Compound  Space group  Method  Formation energy [eV/atom]
KCd4Sb3  P4/mmm, tetragonal  HSE06 hybrid DFT  -0.25